At the r²SCAN with semicore states level, a Ga atom (bonded to 4 O at 1.80 to 1.90 Å) (the higher in coupling of 2 such) in a-InGaZnO4 (cooling rate 3 K/ps) (defect-free, quenched sample 1) (remark: such values missed their lab check; a learned potential made the glass) shows a C_Q (e²qQ/h) of ⁷¹Ga of 20.9 MHz.